Within HSE06+D3(BJ), orthorhombic SmYO2Br2 (Imma, no. 74) (+1% biaxial strain in the (001) plane) is found to have a maximum local spin moment of 4.906 Bohr magnetons.

monoclinic Mg2Sc2MoWO8 (C2/m, no. 12) was studied in HISS (remark: not the ground state; doubtful: a reported test of magnetic order or of stability may not show what is said of it), where its maximum local spin moment equals 1.865 Bohr magnetons.

In2MnHgF6 (Fm-3m) was studied in DSH, where its maximum local spin moment equals 3.006 Bohr magnetons.

monoclinic CrF4 (P2_1/c, no. 14) was studied in r2SCAN, where its maximum local spin moment equals 1.698 Bohr magnetons.

Within r2SCAN, rhombohedral AgCuF6 (R-3, no. 148) (+2.4% biaxial strain in the (11-20) plane) is found to have a maximum local spin moment of 1.052 Bohr magnetons and an avg. in-plane stress (+ = tension) of 2.299 GPa.

monoclinic NiAlF6 (C2/m, no. 12) (on the lattice of PtAlF6) was studied in HSE06, where its maximum local spin moment equals 0.970 Bohr magnetons.

Within rMS-RPBEl, rhombohedral NiF3 (R-3c) is found to have a maximum local spin moment of 0.945 Bohr magnetons.

Within r²SCAN+rVV10, trigonal ordered MnSe0.125Te0.875 (P3m1, no. 156) (remark: not the ground state) is found to have a maximum local spin moment of 4.623 Bohr magnetons.